Calculated properties

wurtzite CdTe [P63mc], (10-10) surface, 4.0 Å film / DFT (PBEsol) (remark: doubtful: it includes the strain energy of another functional's geometry) / E_surf: 0.3 J m⁻²